Computed values

At the r2SCAN level, a dilute P impurity in trigonal Ni3GeSi5 (P-3m1) shows a heat of solution of P of -0.01 eV, a heat of solution of P at saturation of 0.30 eV, a change of volume by one atom of P of -1.3 Å³ and an excess of the heat at saturation over that from the element of 0.31 eV.
According to r2SCAN, a dilute P impurity in cubic PtSi2 (Fm-3m) has a heat of solution of P of 0.70 eV, a heat of solution of P at saturation of 1.39 eV, a change of volume by one atom of P of 1.7 Å³ and an excess of the heat at saturation over that from the element of 0.68 eV.
According to r2SCAN, a dilute P solute in Pt3GaSi4 (P63/mmc) has a heat of solution of P of 0.52 eV, a heat of solution of P at saturation of 1.19 eV, a change of volume by one atom of P of 1.7 Å³ and an excess of the heat at saturation over that from the element of 0.67 eV.
At the r2SCAN level, a dilute P solute in TiGe2 (Cmcm) shows a heat of solution of P of -0.11 eV, a heat of solution of P at saturation of 1.20 eV, a change of volume by one atom of P of -1.7 Å³ and an excess of the heat at saturation over that from the element of 1.31 eV.
At the r2SCAN level, a dilute P impurity in orthorhombic AlPt3Si5 (Imm2) shows a heat of solution of P of 0.62 eV, a heat of solution of P at saturation of 1.27 eV, a change of volume by one atom of P of 1.3 Å³ and an excess of the heat at saturation over that from the element of 0.64 eV.
According to r2SCAN, a dilute P impurity in cubic K4Ge3Si20 (Pm-3n) has a heat of solution of P of 0.19 eV, a heat of solution of P at saturation of 1.45 eV, a change of volume by one atom of P of -9.6 Å³ and an excess of the heat at saturation over that from the element of 1.26 eV.